LaScSe$_{2}$, (11-20)-cut slab, about 12 Å thick (on the ordered crystal's own axes) / GGA-PBEsol / near-Fermi-level density of states (DOS, window half-width ≈ 0.2 eV) 0.552 states/eV per atom
tetragonal MoPtPdNi(110) (space group P4mm, no. 99), 5.7 Å film / r²SCAN+rVV10 / near-Fermi-level density of states (DOS, window half-width ≈ 0.2 eV) 0.915 states/eV per atom